At the LAK level, GaInO3 (R3c) (remark: doubtful: it includes the strain energy of another functional's geometry) shows a ΔH_f of -2.1 eV atom⁻¹.